DFT results

Compound  Symmetry  Method  E_f [eV atom⁻¹]
CuZnO2  P3m1, No. 156  PBEsol  -0.9